- monoclinic HfO2 [P21/c], F on O's site next to Y on Hf's site, charge +1, spin 1/2, on the O site with 3 Hf at a mean 2.08 Å, about C1 symmetry: HSE06 net spin on all the F atoms 0.00 electrons, net spin on all the Hf atoms -0.04 electrons, net spin on all the O atoms 1.03 electrons, net spin on all the Y atoms 0.00 electrons
- bare Mo(110) substrate, ordered monolayer of the alcohol C8H18O (R-OH → RO* + ½ H2, R = octyl), grafting density 4.09 molecules/nm², 2 per simulation cell: BEEF-vdW on rev-vdW-DF2 geometries (remark: this kind of calculation missed its lab check; such changes were mostly too negative) change in work function on coating -1.87 eV
- [As(C2O4)(OH)](aq) + H2O ⇌ [As(C2O4)(OH)2]⁻(aq) + H⁺(aq), ligand, in any protonation state: oxalate: PBE0-D3(BJ)/SMD//B3LYP-D4 with no outer waters and a literature proton hydration energy (remark: the same calculation in ωB97M-V/SMD missed its lab check; the method's mean absolute error on like measurements is 4.1 log units) pKa at 25 °C 3.8
- solid Ga(C8H11N2)2(Me) (C8H11N2 has SMILES CC(C)N=Cc1ccc[n-]1), molecular solid in P21/c, primitive cell of 8 formula units, assumed to pack like the corresponding aluminum compound: rev-vdW-DF2 mean Ga-N bond length 2.081 Å, mean Ga-C bond length 1.976 Å, shortest intermolecular C-H contact 2.61 Å, shortest intermolecular H-H contact 2.07 Å, shortest intermolecular N-H contact 2.83 Å, shortest intermolecular Ga-C contact 4.17 Å
- amorphous indium-zinc oxide (1:1 In:Zn), O atom (bonded to 1 In and 2 Zn; to 2 In and 2 Zn without the defect; 2.34 Å from the defect) at interstitial H (charge +1; as a hydroxyl; nearest metals In at 2.6 Å, In at 2.6 Å, In at 2.8 Å, Zn at 2.9 Å and Zn at 3.1 Å): LAK on r2SCAN geometries (remark: such values missed their lab check; a learned potential made the glass) quadrupole coupling C_Q of ¹⁷O 3.41 MHz
- SiH2CH3 adsorbed on Si-terminated tetragonal MoSi2(112) precovered with 3.6 (Cp) per nm², 1.65 nm² cell: rev-vdW-DF2 (remark: the layer rearranges into a higher form than its reference, and a lower one may exist; the search may have missed a lower arrangement of the layer) shortest bond from adsorbate Si to surface Mo 2.49 Å, shortest bond from adsorbate Si to surface Si 2.49 Å, shortest bond from adsorbate H to surface Si 1.64 Å, longest C-H bond length within the adsorbate 1.10 Å, C-Si bond length within the adsorbate 1.88 Å, longest Si-H bond length within the adsorbate 1.82 Å
- sinoite (Si2N2O), P-P pair (P_{Si}–P_{Si}), charge -2, C1 symmetry, local vibrational mode: the 2nd highest of 2, mostly of atoms other than the defect's P, in a phonon gap: RPBE at r2SCAN's lattice (remark: its lab check passed, but had no case like this) harmonic wavenumber 801 cm-1
- α-cristobalite SiO2(101) with 4.9 single silanols per nm², reaction Al-O-H* + SiMe3(NMe2) → Al-O-SiMe3* + HNMe2 (next cycle's ligand exchange; following O-H* + AlMe3 → O-AlMe2* + CH4 and then O-AlMe2* + H2O → O-AlMe(OH)* + CH4 and then O-AlMe(OH)* + H2O → O-Al(OH)2* + CH4; the grafted Al is bonded to one O and one OH of the surface), 1.63 nm² cell: r2SCAN+rVV10 (remark: the starting surface has a lower form) calculated gap of the thin slab with its surface states (before the step) 6.17 eV, calculated gap of the thin slab with its surface states (after the step, with any gaseous product gone) 5.39 eV
- As dangling bond (backed by one As, one Ga and one In) with added SH near the interface of Al2O3 on As-terminated In0.5Ga0.5As(001), 0.9 Å into the In0.5Ga0.5As from its upper (001) interface with Al2O3, arsenic-terminated (interface 1): HSE06 (remark: one site in one model; the site was built around H, so may be tight; a lower structure may be missing; the passivant doesn't stay bonded at the defect; the defect moves or rebonds away from this site; not checked against measurements) binding energy (positive if bound) relative to a free SH radical (charge -1 before and after) 1.49 eV
- V_O+H complex in a-InSnO with In:Sn = 9:1, mean value over the sites: HSE06 (relaxed in HSE06) + transition-state theory with r2SCAN prefactors (remark: a learned potential made the glass; not checked against measurements; in r2SCAN it would probably ionise first at most sites) log10 of the lowest-barrier hop's rate per second (charge +1, from H on metal to a hydroxyl, at 100 °C) -3.7, log10 of the lowest-barrier hop's rate per second (charge +1, from H on metal to a hydroxyl, at 250 °C) 1.0, log10 of the lowest-barrier hop's rate per second (charge +1, from H on metal to a hydroxyl, at 400 °C) 3.8
- HF2⁻ attack on a SiF3-OSi(OH)3 cluster representing SiO2 with Si–O bond rupture in aqueous medium, microsolvated by 2 extra waters, 1 mol/L etchant, associative route: ωB97M-V/SMD//B3LYP-D4 (remark: this method missed its lab check; the vibrations don't confirm a saddle) electronic energy of the first transition state relative to the separated reactants (Si-F forms) -52.8 kJ/mol
- amorphous multicomponent oxide with In, Ga and Zn cations in a mole ratio of 1:4:1, O atom (bonded to 3 Ga; 3.82 Å from the defect) at an O vacancy holding one H (charge -1; as H on metal; the missing O was bonded to 2 Ga and 1 Zn; nearest metals Ga at 1.3 Å, Ga at 1.7 Å, Zn at 2.1 Å, Ga at 3.0 Å and Ga at 3.5 Å): r²SCAN (remark: not checked against measurements; a learned potential made the glass; metals trap two of the electrons, and in HSE06 such forms are almost never as stable as charge +1; without the cell's charged background, about 0.2 eV higher per unit of positive charge; with the core hole its sign may differ) initial-state O 1s binding-energy shift (relative to its element's mean in the defect-free film) 0.89 eV, initial-state O 1s binding-energy shift (relative to the same atom without the defect) 0.08 eV
- CHCCHCHCHCCH* → CHCCHCHCHCC* + H* on Rh(100): harmonic transition-state theory on rev-vdW-DF2 (remark: this method missed its lab check on barriers) log10 of the forward rate constant in s⁻¹ (200 °C) 5.1, log10 of the forward rate constant in s⁻¹ (300 °C) 6.6, log10 of the forward rate constant in s⁻¹ (400 °C) 7.6, log10 of the backward rate constant in s⁻¹ (300 °C, per site at unit coverages) 7.3
- amorphous indium-gallium oxide (2:1 In:Ga), O atom (neighbours Ga at 1.88 Å (which has 5 O), In at 2.07 Å (5 O), In at 2.22 Å (6 O); 3.53 Å from the defect) at an O vacancy (charge +2; the missing O was bonded to 2 In and 1 Ga; nearest metals Ga at 2.6 Å, In at 2.6 Å, In at 2.8 Å, In at 3.2 Å and In at 3.4 Å): LAK ΔSCF on r2SCAN geometries (remark: not checked against measurements; a learned potential made the glass; includes a lasting rearrangement of the glass; without the cell's charged background, about 0.2 eV higher per unit of positive charge) core-level O 1s binding-energy shift (relative to its element's mean in the defect-free film) -0.20 eV
- amorphous SiOₓ with x = 1.5 (modelled as Si44O66), one HF molecule, at one cell's bottleneck, in a ring of 14 Si and 12 O atoms, centred 3.04 Å from the nearest atom of the undisturbed glass, closest contact H to O 2.68 Å: r2SCAN+rVV10 (remark: the glass is a bond-switching model; a lower path may be missing) length of the hop over the barrier 2.2 Å, largest net move of an atom of the glass in the hop over the barrier 0.1 Å, barrier of that single hop from its shallower side (at coarser settings) 0.10 eV, barrier of that single hop from its deeper side (at coarser settings) 0.12 eV
- hydroxylated α-Al2O3(0001), with 15.3 bridging OH per nm², C atom (in a molecule with no bond to the surface; bonded to H, 2 C and Ru; one of 8 alike) of intact adsorbed Ru(EtCp)2, coverage 0.73 per nm²: PBEsol ΔSCF on r2SCAN+rVV10 geometries (remark: not checked against measurements) core-level C 1s binding-energy shift (relative to C bonded to H, 2 C and Ru in gaseous Ru(EtCp)2, a mean over 8 such atoms) -0.97 eV